DFT results

When Nb2Re2S7Te [Pm] (+1.5% uniaxial strain along [010], other dimensions held) is calculated with HLE17 (remark: doubtful: the gap is so narrow that the bands may be inverted), the conduction-band effective mass is 4.05 m_e.
When LiTiRhSn [No. 216] (cell parameters taken from LiZrRhSn) is calculated with LDA, the conduction-band effective mass is 0.92 m_e.
When Ca3GeO5 [No. 215] (-0.5% equibiaxial strain in (001)) is calculated with r²SCAN, the conduction-band effective mass is 0.43 m_e.
When SnPtS4 [P-4m2] is calculated with PBEsol, the conduction-band effective mass is 0.55 m_e.
When AgAu3Bi4O8 [Imm2] is calculated with LDA, the conduction-band effective mass is 0.36 m_e.
When Na2PtC6N6 [No. 162] (+1% equibiaxial strain in (0001)) is calculated with PBEsol, the conduction-band effective mass is 3.31 m_e.
We ran r²SCAN on Ag2CdSiSe4 [No. 31] and found that its conduction-band effective mass is 0.13 m_e.
We ran r2SCAN+D3(BJ) on In2Al2STe3 [No. 156] (+1% equibiaxial strain in (0001)) and found that its conduction-band effective mass is 0.19 m_e.